Y5Si3 [P63/mcm]
functional: DFT-LDA
density of states within about 0.4 eV of the Fermi energy: 0.689 states/eV per atom

Sc2ZnAl3 [No. 25], neutral vacant Sc site (next to 10 Al, 2 Sc and 2 Zn), 36-atom simulation cell
functional: DFT (PBEsol)
density of states within about 0.4 eV of the Fermi energy: 0.533 states/eV per atom

FeRh2Se4 [No. 2], Au on the Fe site, 1/4 substitution
functional: DFT (PBEsol)
remark: doubtful: the moment doesn't fit the electron count, so bands are partly filled on this k-mesh
density of states within about 0.4 eV of the Fermi energy: 0.612 states/eV per atom
degree of spin polarisation around E_F: -0.58 %
net spin magnetic moment per cell: 1.315 μB
maximum site-projected spin moment: 2.428 μB

Zr2MoRh [No. 123], neutral vacant Mo site, 32-atom simulation cell
functional: HISS
density of states within about 0.4 eV of the Fermi energy: 0.665 states/eV per atom